Calculated properties

Q: What does GGA-PBEsol give for rocksalt yttrium monoantimonide(001) (18.4 Å thick)?
A: The computed band gap is 0.00 eV.

Task: estimate the HSE12+SOC result for a (001)-cut slab of Y5Ir2 (t ≈ 7 Å, outermost Ir atoms replaced with Co).
Answer: computed band gap 0.00 eV

Task: estimate the BLYP result for V4GaSi (P4/mmm).
Answer: computed band gap 0.00 eV

Task: estimate the WC result for Au5In (P2/m).
Answer: computed band gap 0.00 eV

Q: What does GGA-PBEsol give for the (010) surface of Ta2VO6 (C2/m) (3.7 Å film)?
A: The computed band gap is 0.00 eV.

Task: estimate the HSE result for a (11-20)-cut slab of TaMo2C (thickness ≈ 8 Å, indices referred to the ordered cell).
Answer: computed band gap 0.00 eV

Task: estimate the HSE result for TiTa5Pt2 (P-4m2, tetragonal).
Answer: computed band gap 0.00 eV

Task: estimate the HSE result for Au8Ag3(100) (C2/m, monoclinic) (13.2 Å thick).
Answer: computed band gap 0.00 eV

Q: What does N12 give for Y3Sc2(001) (C2/c, monoclinic) (4.1 Å thick)?
A: The computed band gap is 0.00 eV.

Q: What does HISS give for a (110) film of CdSiSb2 (about 9 Å thick (on the ordered crystal's own axes), with P for the outermost Sb)?
A: The computed band gap is 1.14 eV.

Q: What does HSE give for AgBS2 (P2_1, monoclinic)?
A: The computed band gap is 2.14 eV.

Task: estimate the r²SCAN result for CsTlCu2Cl4(010) (I222, orthorhombic) (4.0 Å thick).
Answer: computed band gap 3.13 eV